First-principles data

* reaction Ta(NH2)(Cp)* → TaCp(NH)* + H* on N-terminated ε-TaN(10-11): harmonic transition-state theory on r²SCAN+rVV10//rev-vdW-DF2 (remark: the same calculation in rev-vdW-DF2 missed its lab check on barriers; the barrier may be too low, as DFT didn't follow the whole path) log10 k_fwd (s⁻¹) at 200 °C 8.9, log10 k_fwd (s⁻¹) at 300 °C 9.6, log10 k_fwd (s⁻¹) at 400 °C 10.1, log₁₀(k_−1/s⁻¹), reverse step, per site with θ = 1 for each reacting adsorbate, T = 300 °C -0.8
* oxygen vacancy near the a-ZrO2/a-SiO2 interface, 2.7 Å into the amorphous SiO2 from interface 2, at a site bonded to 2 Si: HSE06 hybrid DFT (remark: one site in one model; a metastable level; not converged with the cell's size; this method missed its lab check) (+1/0) charge transition level above the VBM of amorphous SiO2 2.87 eV, separation between the amorphous SiO2 conduction-band edge and the +1/0 trap level, EC − Et 4.60 eV